Task: estimate the rev-vdW-DF2 result for the CH(SiH₂)CHCHCHCH ring adsorbed on Ni/Si-terminated NiSi(111).
Answer: shortest interfacial Si–Ni bond, adsorbate Si to surface Ni 2.31 Å, shortest interfacial C–Si bond, adsorbate C to surface Si 1.90 Å, shortest interfacial C–Ni bond, adsorbate C to surface Ni 2.13 Å, maximum Si–H bond distance in the adsorbate 1.51 Å, silicon–carbon bond length in the adsorbate 1.91 Å and longest C-C bond length in the adsorbate 1.54 Å

Q: What does rev-vdW-DF2 give for SiHI adsorbed on Ni-terminated δ-Ni₂Si(100) (axes b < a < c)?
A: The shortest interfacial Si–Ni bond, adsorbate Si to surface Ni is 2.19 Å, the shortest Si_ads–Si_surf distance is 2.89 Å, the shortest interfacial I–Ni bond, adsorbate I to surface Ni is 2.56 Å, the silicon–hydrogen bond length in the adsorbate is 1.50 Å and the silicon–iodine bond length in the adsorbate is 2.90 Å.